Calculated properties

Q: What does r2SCAN with spin-orbit coupling give for cubic CsPbBr3 (space group Pm-3m)?
A: The VB-edge spin splitting Δ$_{v}$ from r2SCAN is 0.000 meV, the α$_{R}$ (VBM, r2SCAN) is 0.00 eV Å, the conduction-band split-off energy (r2SCAN) is 1.684 eV, the r2SCAN spin splitting at the conduction band minimum is 0.000 meV and the r²SCAN conduction-band-edge Rashba constant is 0.00 eV Å.